Computed values

DFT-r2SCAN gives Sc3Ni4Si4 [Immm] a G of 102 GPa and a Young modulus of 249 GPa.